Computed values

| Compound | Case | Theory | Remark | F binding energy (positive if bound) relative to interstitial F 8.4 Å into GaAs, Fermi level at the GaAs VBM [eV] | E_bind(F) w.r.t. F_i 8.4 Å into GaAs, positive if bound, EF = E_midgap of GaAs [eV] | Binding energy (positive if bound) relative to interstitial F 8.4 Å into the GaAs, Fermi level at the CBM of GaAs [eV] |
|---|---|---|---|---|---|---|
| Ga dangling bond (backed by two As and one O) with added F near the interface of Al2O3 on Ga-terminated GaAs(001) | 0.7 Å into the GaAs from interface 1, the upper cation-terminated (001) face of GaAs against Al2O3 | HSE06 | one site in one model; the site was built around H, so may be tight; a lower structure may be missing; the passivant also bonds to other atoms; not checked against measurements | 2.15 | 2.50 | 2.26 |